Hf4Pd15In (P4/mmm) / r2SCAN / absorptive part of the interband relative permittivity at 0.5 eV 25 / absorptive part of the interband relative permittivity at 0.75 eV 11 / absorptive part of the interband relative permittivity at 1 eV 11 / absorptive part of the interband relative permittivity at 1.25 eV 18 / absorptive part of the interband relative permittivity at 1.5 eV 20 / absorptive part of the interband relative permittivity at 2 eV 34
Sr$_4$AuIn$_3$ (P4/mmm, #123) / r2SCAN / absorptive part of the interband relative permittivity at 0.5 eV 62 / absorptive part of the interband relative permittivity at 0.75 eV 29 / absorptive part of the interband relative permittivity at 1 eV 16 / absorptive part of the interband relative permittivity at 1.25 eV 19 / absorptive part of the interband relative permittivity at 1.5 eV 14 / absorptive part of the interband relative permittivity at 2 eV 9.1
Sc$_2$CoSn$_2$ (I4$_1$/amd, #141) / r2SCAN / absorptive part of the interband relative permittivity at 0.5 eV 41 / absorptive part of the interband relative permittivity at 0.75 eV 13 / absorptive part of the interband relative permittivity at 1 eV 23 / absorptive part of the interband relative permittivity at 1.25 eV 32 / absorptive part of the interband relative permittivity at 1.5 eV 30 / absorptive part of the interband relative permittivity at 2 eV 20
SrCu$_2$As$_2$ (I4/mmm, #139) / r2SCAN / absorptive part of the interband relative permittivity at 3 eV 8.2 / absorptive part of the interband relative permittivity at 5 eV 8.8
CsRbAlF$_6$ (P3m1, #156) / r2SCAN / absorptive part of the interband relative permittivity at 3 eV 0.00 / absorptive part of the interband relative permittivity at 5 eV 0.00
Y$_2$Ag$_2$Zn$_3$ (C2/m, #12) / r2SCAN / absorptive part of the interband relative permittivity at 0.5 eV 103 / absorptive part of the interband relative permittivity at 0.75 eV 72 / absorptive part of the interband relative permittivity at 1 eV 47 / absorptive part of the interband relative permittivity at 1.25 eV 30 / absorptive part of the interband relative permittivity at 1.5 eV 22 / absorptive part of the interband relative permittivity at 2 eV 12
TaPd2 (Immm) / r2SCAN / absorptive part of the interband relative permittivity at 3 eV 19 / absorptive part of the interband relative permittivity at 5 eV 12
La$_5$ScZn$_6$ (Immm, #71) / r2SCAN / absorptive part of the interband relative permittivity at 3 eV 9.0 / absorptive part of the interband relative permittivity at 5 eV 6.7
LaCu$_4$Sb$_3$ (P4/mmm, #123) / r2SCAN / absorptive part of the interband relative permittivity at 3 eV 14 / absorptive part of the interband relative permittivity at 5 eV 9.3
CoRhPt$_6$ (P4/mmm, #123) / r2SCAN / absorptive part of the interband relative permittivity at 3 eV 13 / absorptive part of the interband relative permittivity at 5 eV 5.1
BaGa (Pnma, #62) / r2SCAN / absorptive part of the interband relative permittivity at 0.5 eV 10 / absorptive part of the interband relative permittivity at 0.75 eV 15 / absorptive part of the interband relative permittivity at 1 eV 16 / absorptive part of the interband relative permittivity at 1.25 eV 24 / absorptive part of the interband relative permittivity at 1.5 eV 18 / absorptive part of the interband relative permittivity at 2 eV 19
Y3ZnAl2 (P-3m1) / r2SCAN / absorptive part of the interband relative permittivity at 3 eV 16 / absorptive part of the interband relative permittivity at 5 eV 4.3
Ca$_2$Pt$_4$Si$_3$Sb (P$\bar{4}$m2, #115) / r2SCAN / absorptive part of the interband relative permittivity at 0.5 eV 50 / absorptive part of the interband relative permittivity at 0.75 eV 35 / absorptive part of the interband relative permittivity at 1 eV 34 / absorptive part of the interband relative permittivity at 1.25 eV 30 / absorptive part of the interband relative permittivity at 1.5 eV 26 / absorptive part of the interband relative permittivity at 2 eV 12
MgPdPt$_2$B (P4/mmm, #123) / r2SCAN / absorptive part of the interband relative permittivity at 3 eV 8.6 / absorptive part of the interband relative permittivity at 5 eV 5.8
TaNbSe$_4$ (C2/m, #12) / r2SCAN+rVV10 / absorptive part of the interband relative permittivity at 3 eV 3.9 / absorptive part of the interband relative permittivity at 5 eV 11
FeGaAl (I4mm, #107) / r2SCAN / absorptive part of the interband relative permittivity at 0.5 eV 4.8 / absorptive part of the interband relative permittivity at 0.75 eV 12 / absorptive part of the interband relative permittivity at 1 eV 21 / absorptive part of the interband relative permittivity at 1.25 eV 20 / absorptive part of the interband relative permittivity at 1.5 eV 19 / absorptive part of the interband relative permittivity at 2 eV 21
Ca$_2$PdGa$_3$ (P6$_3$/mmc, #194) / r2SCAN / absorptive part of the interband relative permittivity at 0.5 eV 52 / absorptive part of the interband relative permittivity at 0.75 eV 42 / absorptive part of the interband relative permittivity at 1 eV 29 / absorptive part of the interband relative permittivity at 1.25 eV 32 / absorptive part of the interband relative permittivity at 1.5 eV 35 / absorptive part of the interband relative permittivity at 2 eV 16
Ba$_2$GaGeAs (P2$_1$/m, #11) / r2SCAN+rVV10 / absorptive part of the interband relative permittivity at 0.5 eV 1.8 / absorptive part of the interband relative permittivity at 0.75 eV 12 / absorptive part of the interband relative permittivity at 1 eV 16 / absorptive part of the interband relative permittivity at 1.25 eV 12 / absorptive part of the interband relative permittivity at 1.5 eV 9.4 / absorptive part of the interband relative permittivity at 2 eV 10
Ca$_2$ZnGa$_7$ (P$\bar{4}$m2, #115) / r2SCAN / absorptive part of the interband relative permittivity at 3 eV 21 / absorptive part of the interband relative permittivity at 5 eV 5.7
Y$_3$Pd$_4$Sn (Pm, #6) / r2SCAN / absorptive part of the interband relative permittivity at 0.5 eV 74 / absorptive part of the interband relative permittivity at 0.75 eV 47 / absorptive part of the interband relative permittivity at 1 eV 35 / absorptive part of the interband relative permittivity at 1.25 eV 26 / absorptive part of the interband relative permittivity at 1.5 eV 21 / absorptive part of the interband relative permittivity at 2 eV 15
NiPt$_2$Te$_4$ (C2/m, #12) / r2SCAN / absorptive part of the interband relative permittivity at 3 eV 11 / absorptive part of the interband relative permittivity at 5 eV 7.4
graphite (C) (P6$_3$/mmc, #194) / r2SCAN+rVV10 / absorptive part of the interband relative permittivity at 3 eV 5.4 / absorptive part of the interband relative permittivity at 5 eV 3.6
Ti2AlB2 (P4/mbm) / r2SCAN / absorptive part of the interband relative permittivity at 0.5 eV 29 / absorptive part of the interband relative permittivity at 0.75 eV 26 / absorptive part of the interband relative permittivity at 1 eV 25 / absorptive part of the interband relative permittivity at 1.25 eV 23 / absorptive part of the interband relative permittivity at 1.5 eV 21 / absorptive part of the interband relative permittivity at 2 eV 22
Ti4RhCu (Cmmm) / r2SCAN / absorptive part of the interband relative permittivity at 0.5 eV 81 / absorptive part of the interband relative permittivity at 0.75 eV 68 / absorptive part of the interband relative permittivity at 1 eV 45 / absorptive part of the interband relative permittivity at 1.25 eV 45 / absorptive part of the interband relative permittivity at 1.5 eV 35 / absorptive part of the interband relative permittivity at 2 eV 31
MgPt$_4$ (Imma, #74) / r2SCAN / absorptive part of the interband relative permittivity at 3 eV 13 / absorptive part of the interband relative permittivity at 5 eV 5.2
rock-salt InP (Fm-3m) / r2SCAN / absorptive part of the interband relative permittivity at 3 eV 35 / absorptive part of the interband relative permittivity at 5 eV 6.7
Y$_{12}$Pd$_5$In (Immm, #71) / r2SCAN / absorptive part of the interband relative permittivity at 3 eV 7.8 / absorptive part of the interband relative permittivity at 5 eV 7.3
Ba2Pd3PtIn4 (P-4m2) / r2SCAN / absorptive part of the interband relative permittivity at 3 eV 6.6 / absorptive part of the interband relative permittivity at 5 eV 4.7
Pd3B (P6322) / r2SCAN / absorptive part of the interband relative permittivity at 3 eV 9.6 / absorptive part of the interband relative permittivity at 5 eV 6.7
SrNi$_2$In$_9$ (P6/mmm, #191) / r2SCAN / absorptive part of the interband relative permittivity at 0.5 eV 95 / absorptive part of the interband relative permittivity at 0.75 eV 64 / absorptive part of the interband relative permittivity at 1 eV 63 / absorptive part of the interband relative permittivity at 1.25 eV 57 / absorptive part of the interband relative permittivity at 1.5 eV 46 / absorptive part of the interband relative permittivity at 2 eV 23
Ti$_2$TaPb (P4/mmm, #123) / r2SCAN / absorptive part of the interband relative permittivity at 3 eV 19 / absorptive part of the interband relative permittivity at 5 eV 12
Hf4MoGe3 (I4/mcm) / r2SCAN / absorptive part of the interband relative permittivity at 3 eV 16 / absorptive part of the interband relative permittivity at 5 eV 10